First-principles data

- clean rutile GeO<sub>2</sub>(110) slab, ordered monolayer of the amine C10H6F17N (R-NH2 → RNH2*, R = 1H,1H,2H,2H-perfluorodecyl), packing density 2.8 molecules/nm², 1 per supercell: rev-vdW-DF2 (remark: this kind of calculation missed its lab check; sensitive to the slab's thickness; such tilts were far too large) chain tilt angle from the surface normal 46 °
- (111) face of bare silver, ordered monolayer of the phosphonic acid C10H6F17O3P (R-PO(OH)2 → RPO3* + H2, R = 1H,1H,2H,2H-perfluorodecyl), packing density 2.78 molecules/nm², 1 per supercell: rev-vdW-DF2 (remark: this kind of calculation missed its lab check; such tilts were far too large) chain tilt angle from the surface normal 49 °
- 4H-SiC(0001), with one OH on each top Si atom, ordered monolayer of the aminosilane C14H16F17NSi (O-H* + R-SiMe2(NMe2) → O-SiMe2R* + HNMe2, R = 1H,1H,2H,2H-perfluorodecyl), 2.44 molecules per nm², 1 per cell: rev-vdW-DF2 (remark: this kind of calculation missed its lab check; on the hexagonally stacked one of this polytype's two terraces; such tilts were far too large) chain tilt angle from the surface normal 47 °
- clean RuO<sub>2</sub>(110) surface, ordered monolayer of the alcohol C4H10O (R-OH → RO* + H*, R = butyl, H* on a surface anion), packing density 2.55 molecules/nm², 1 per supercell: rev-vdW-DF2 (remark: this kind of calculation missed its lab check; r2SCAN+rVV10's magnetism here may be an artefact; such tilts were far too large; without spin, though the layer may be magnetic) chain tilt angle from the surface normal 60 °
- (111) face of bare iridium, ordered monolayer of the alkyne C12H5F17 (R-C≡CH → RCC* + ½ H2, R = 1H,1H,2H,2H-perfluorodecyl), packing density 2.62 molecules/nm², 1 per supercell: rev-vdW-DF2 (remark: this kind of calculation missed its lab check; such tilts were far too large) chain tilt angle from the surface normal 50 °
- (0001) face of bare rhenium, ordered monolayer of the amine C4H11N (R-NH2 → RNH2*, R = butyl), packing density 5.08 molecules/nm², 1 per supercell: rev-vdW-DF2 (remark: this kind of calculation missed its lab check; such tilts were far too large) chain tilt angle from the surface normal 22 °
- clean TiC(100) surface, ordered monolayer of the phosphonic acid C8H19O3P (R-PO(OH)2 → RPO3H* + ½ H2, R = octyl), packing density 3.57 molecules/nm², 1 per supercell: rev-vdW-DF2 (remark: this kind of calculation missed its lab check; such tilts were far too large) chain tilt angle from the surface normal 52 °
- bare Pd(111), ordered monolayer of the carboxylic acid C11H5F17O2 (R-COOH → RCOO* + ½ H2, R = 1H,1H,2H,2H-perfluorodecyl), 3.81 molecules per nm², 1 per cell: rev-vdW-DF2 (remark: this kind of calculation missed its lab check; r2SCAN+rVV10's magnetism here may be an artefact; such tilts were far too large) chain tilt angle from the surface normal 30 °
- (111) face of bare aluminum, ordered monolayer of the sulfonic acid C18H38O3S (R-SO3H → RSO3* + ½ H2, R = octadecyl), packing density 4.84 molecules/nm², 1 per supercell: rev-vdW-DF2 (remark: this kind of calculation missed its lab check; such tilts were far too large) chain tilt angle from the surface normal 36 °
- (110) face of bare tungsten, ordered monolayer of the carboxylic acid C7HF5O2 (R-COOH → RCOO* + ½ H2, R = pentafluorophenyl), packing density 2.83 molecules/nm², 1 per supercell: rev-vdW-DF2 (remark: this kind of calculation missed its lab check; such tilts were far too large; a carboxylate has bent over, and binds through its carbon too) chain tilt angle from the surface normal 46 °
- bare WC(0001), ending in W, ordered monolayer of the thiol C12H26S (R-SH → RS* + ½ H2, R = dodecyl), 4.55 molecules per nm², 1 per cell: rev-vdW-DF2 (remark: this kind of calculation missed its lab check; such tilts were far too large) chain tilt angle from the surface normal 39 °
- bare Au(111), ordered monolayer of the sulfonic acid C18H38O3S (R-SO3H → RSO3* + ½ H2, R = octadecyl), 4.58 molecules per nm², 1 per cell: rev-vdW-DF2 (remark: this kind of calculation missed its lab check; such tilts were far too large; without the herringbone reconstruction) chain tilt angle from the surface normal 39 °
- bare tetragonal SrTiO3(001), SrO-ended, ordered monolayer of the thiol C10H5F17S (R-SH → RS* + H*, R = 1H,1H,2H,2H-perfluorodecyl, H* on a surface anion), packing density 3.3 molecules/nm², 1 per supercell: rev-vdW-DF2 (remark: this kind of calculation missed its lab check; such tilts were far too large) chain tilt angle from the surface normal 29 °